Calculated properties

Ba$_{2}$Cu$_{3}$O$_{5}$ [Cmmm]
functional: LDA
density of states N(E) averaged over approximately E$_{F}$ ± 0.4 eV: 0.340 states/eV per atom